DFT results

crystal	case	functional	remark	q(EF = E_VBM), In0.5Ga0.5As [e]	lowest-energy charge state with the Fermi level at the In0.5Ga0.5As CBM [e]
As dangling bond (back-bonded to two Ga and one In) with added Cl near the Al2O3/In0.5Ga0.5As(110) interface	0.6 Å below interface 1 on the In0.5Ga0.5As side, top Al2O3/In0.5Ga0.5As(110) interface	HSE06 hybrid DFT	one site in one model; shallow levels aren't counted; a lower structure may be missing; the passivant doesn't stay bonded at the defect; the defect moves or rebonds away from this site; its depth differs with its charge	0.00	-2